{"compound": "C₉H₁₃NOS₂", "space_group": "P2₁/m", "method": "r²SCAN+rVV10", "n(N 2p) per atom summed over filled states": 3.3, "barycentre of the filled part of the N 2p band referenced to the valence band edge Ev [eV]": -6.27, "n(S 3p) per atom summed over filled states": 4.0, "barycentre of the filled part of the S 3p band referenced to the valence band edge Ev [eV]": -2.22}
{"compound": "KAuBrCl₂", "space_group": "C2/m", "method": "r²SCAN+rVV10", "n(Cl 3p) per atom summed over filled states": 5.5, "barycentre of the filled part of the Cl 3p band referenced to the valence band edge Ev [eV]": -2.58}
{"compound": "C₂₀H₂₀F₄N₈O₁₀", "space_group": "P-1", "method": "r²SCAN+rVV10", "CBM effective mass [m₀]": 5.10}
{"compound": "La3Fe2Si2N3", "space_group": "I4/mmm", "method": "DFT-r2SCAN", "D(EF) [per eV per atom]": 0.24}
{"compound": "NbWFe₄", "space_group": "F-43m", "method": "DFT-r2SCAN", "density of states at the Fermi energy including spin-orbit interaction [per eV per atom]": 0.65, "SOC-corrected cohesive energy [eV per atom]": 5.34}
{"compound": "Ca₄AuSn₃", "space_group": "Pmm2", "method": "DFT-r2SCAN", "Bader volume averaged over Ca sites [Å3]": 16.0, "Bader volume averaged over Au sites [Å3]": 41.3, "Bader volume averaged over Sn sites [Å3]": 43.2}
{"compound": "V₃O₇", "space_group": "P2₁", "method": "DFT-HSE06", "calculated band-gap energy [eV]": 1.90}
{"compound": "SrCuZnGe₂", "space_group": "I-4m2", "method": "DFT-r2SCAN", "main component Vzz of the EFG tensor at Sr [×10²¹ V/m²]": 1.32, "Sr-site field-gradient asymmetry parameter": 0.00, "magnitude of the Sr quadrupole coupling constant [MHz]": 9.74, "highest zero-field quadrupole resonance frequency of the Sr nuclei [MHz]": 1.62, "main component Vzz of the EFG tensor at Cu [×10²¹ V/m²]": -1.36, "Cu-site field-gradient asymmetry parameter": 0.00}
{"compound": "La₂YScS₄", "space_group": "P2/m", "method": "DFT-r2SCAN", "remark": "metallic, and in good metals electrons carry most of the heat", "Pugh's ratio B/G": 1.97, "longitudinal speed of sound [km/s]": 5.52, "shear wave velocity [km/s]": 3.04, "average sound speed v_avg [km/s]": 3.39, "θD [K]": 358, "κph,min [W/mK]": 0.81}
{"compound": "Y₈GaTe₄Se₃", "space_group": "R-3m", "method": "r²SCAN+rVV10", "D(EF) [per eV per atom]": 0.29}
{"compound": "NaAg₂AsCl₆", "space_group": "R3", "method": "r²SCAN+rVV10", "distance to the convex hull [meV/atom]": 62, "cohesive energy (E_coh) [eV per atom]": 2.84, "mass density [g cm⁻³]": 3.72}
{"compound": "SrSc₂S₄", "space_group": "Pnma", "method": "r²SCAN shifted to the HSE06 gap", "static refractive index n(0)": 2.49, "ion-clamped dielectric constant": 6.22, "n(589 nm)": 2.68, "birefringence in the long-wavelength limit": 0.074, "birefringence at 589 nm": 0.104, "photon energy hν at the 1 per micron onset of direct absorption [eV]": 2.91}
{"compound": "AuRu(SO4)2", "space_group": "P-1", "method": "DFT-r2SCAN", "average spin moment per Ru atom including induced moments [μB]": 1}
{"compound": "SrAg₂SbCl₈", "space_group": "P2/m", "method": "r²SCAN+rVV10", "nearest-neighbour Sb–Cl distance [angstrom]": 2.56, "nearest-neighbour Ag–Cl distance [angstrom]": 2.65, "nearest-neighbour Sr–Cl distance [angstrom]": 2.78}
{"compound": "La₃Y₂ScTe₆", "space_group": "C2/m", "method": "r²SCAN+rVV10", "interband contribution to ε2 at 0.5 eV": 16, "interband contribution to ε2 at 0.75 eV": 5.7, "interband contribution to ε2 at 1 eV": 3.6, "interband contribution to ε2 at 1.25 eV": 3.1, "interband contribution to ε2 at 1.5 eV": 3.2, "interband contribution to ε2 at 2 eV": 3.3}
{"compound": "CaMnIrSi₂", "space_group": "I-4m2", "method": "DFT-r2SCAN", "real part of the relative permittivity at 633 nm": 3.3, "imaginary part of the dielectric constant at a wavelength of 633 nm": 19}
{"compound": "MgAl2TeSe3", "space_group": "P1", "method": "r²SCAN+rVV10 shifted to the HSE06 gap", "refractive index at 589 nm in a direction 28° from the b axis": 2.46, "n(589 nm) nearly ⊥ bc": 2.46, "refractive index at 53° from [001] at a wavelength of 589 nm": 2.49}
{"compound": "C₁₄H₂₂Cu₃O₁₆S₂", "space_group": "P-1", "method": "r²SCAN+rVV10", "compression modulus [GPa]": 20}
{"compound": "CsRbPb₂As₂", "space_group": "P3m1", "method": "r²SCAN+rVV10", "distance to the convex hull [meV/atom]": 10, "cohesive energy (E_coh) [eV per atom]": 2.79, "mass density [g cm⁻³]": 6.04, "formation energy with SOC [eV per atom]": -0.449}
{"compound": "C₄₂H₂₄N₄", "space_group": "P-1", "method": "r²SCAN+rVV10", "average Bader charge of C [e]": 0.08, "average Bader charge of H [e]": 0.07, "average Bader charge of N [e]": -1.25}
{"compound": "ZrSi", "space_group": "Pnma", "method": "DFT-r2SCAN", "product of resistivity and electron mean free path along the least favourable axis [×10⁻¹⁶ Ω m²]": 43.3}
{"compound": "YbAg₂Si₂", "space_group": "I4/mmm", "method": "DFT-r2SCAN", "compression modulus [GPa]": 93}
{"compound": "MnFeSb", "space_group": "F-43m", "method": "DFT-r2SCAN", "local magnetic moment on Mn [μB]": 3.94, "local magnetic moment on Fe [μB]": -2.06}
{"compound": "TlCuRuCl6", "space_group": "P21", "method": "r²SCAN+rVV10", "average volume per atom [A^3/atom]": 24.6}
{"compound": "Tl₃Pb₂SbS₆", "space_group": "C2/m", "method": "r²SCAN+rVV10 shifted to the HSE06 gap", "calculated energy difference ΔE (absorption onset minus band gap) [eV]": 0.32, "photon energy hν at the 10 per micron onset of direct absorption [eV]": 1.37, "direct absorption coefficient at 589 nm [per μm]": 11, "ideal PCE at 0.5 μm absorber thickness (direct transitions only) [%]": 14.4}
{"compound": "Sr₃AlTi₂O₉", "space_group": "P-3m1", "method": "DFT-r2SCAN", "stiffness coefficient c11 [GPa]": 332, "stiffness coefficient c12 [GPa]": 107, "stiffness coefficient c13 [GPa]": 102, "stiffness coefficient c33 [GPa]": 337, "stiffness coefficient c44 [GPa]": 108, "stiffness coefficient c14 [GPa]": 6.5}
{"compound": "Na₃PaU₂Te₆", "space_group": "C2/m", "method": "r²SCAN+rVV10", "average volume per atom [A^3/atom]": 31.9}
{"compound": "Bi2ZrO5", "space_group": "Pnma", "method": "DFT-r2SCAN", "energy spacing of the two uppermost valence bands [eV]": 0.27}
{"compound": "Sr₂PtAu₂", "space_group": "C2/m", "method": "DFT-r2SCAN", "optical absorption per unit volume of a small spherical particle in water between 400 and 700 nm [μm²/μm³]": 19, "optical absorption per unit volume of a small spherical particle in water between 700 and 1350 nm [μm²/μm³]": 10}
{"compound": "Rb2ZnGeS4", "space_group": "Fddd", "method": "r²SCAN+rVV10", "Bader volume averaged over Rb sites [Å3]": 28.7, "Bader volume averaged over Zn sites [Å3]": 13.5, "Bader volume averaged over Ge sites [Å3]": 12.5, "Bader volume averaged over S sites [Å3]": 34.1}
{"compound": "Sr₂NdBiO₆", "space_group": "P2₁/c", "method": "DFT-r2SCAN", "Bader volume averaged over Sr sites [Å3]": 17.2, "Bader volume averaged over Nd sites [Å3]": 16.4, "Bader volume averaged over Bi sites [Å3]": 12.5, "Bader volume averaged over O sites [Å3]": 15.5}
{"compound": "VZn₂Ga", "space_group": "P4/mmm", "method": "DFT-r2SCAN", "average volume per atom [A^3/atom]": 13.9}